First-principles data

When the recoil ejection of F from the surface of (100) surface of TiN, initially bare, with 5.6 fluorine atoms added per square nanometer (single recoil event of 6.625 eV, outermost F knocked outward at 0° to the surface normal, 1 F-Ti bond to the substrate, 0.71 nm² supercell at 0 K) is calculated with r2SCAN molecular dynamics (remark: the fragment may still share charge with the slab where its flight was stopped), the peak restoring force on F is 3.60 eV/Å, the upward shift of the fluorine atom where the force is largest is 0.53 Å, the ejection angle from the surface normal as the F clears the surface is 0 degrees, the lateral kinetic energy of the F atom as it clears the surface is 0.00 eV, the lattice kinetic energy as the departing F atom clears the slab is 0.19 eV and the largest slab-atom displacement at the moment the ejected F comes clear is 0.13 Å. When the recoil ejection of F from the surface of Si(100)(2×1) with Cl–Si–Si–Cl dimers after replacement of Cl by F to a coverage of 5.1 × 10¹⁴ atoms/cm² (F atom 0.42 Å below the topmost atom, with 1 F-Si bond to the surface, 6.879 eV recoil along the outward surface normal, 1.18 nm² cell, 0 K, single trajectory) is calculated with r2SCAN molecular dynamics, the peak restoring force on F is 4.17 eV/Å, the upward shift of the fluorine atom where the force is largest is 0.45 Å, the ejection angle from the surface normal as the F clears the surface is 18 degrees, the lateral kinetic energy of the F atom as it clears the surface is 0.07 eV, the lattice kinetic energy as the departing F atom clears the slab is 0.33 eV and the largest slab-atom displacement at the moment the ejected F comes clear is 0.49 Å.